Simulation summary

With r²SCAN, we obtain for Sr2BN2Cl (space group Pnma) a mean Bader charge (Sr) of 1.58 e, a mean Bader charge (B) of 2.11 e, a mean Bader charge (N) of -2.21 e and a mean Bader charge (Cl) of -0.85 e.
With r2SCAN+rVV10, we obtain for PaHSeBr (space group R3m) a mean Bader charge (Pa) of 2.11 e, a mean Bader charge (H) of -0.57 e, a mean Bader charge (Se) of -0.94 e and a mean Bader charge (Br) of -0.60 e.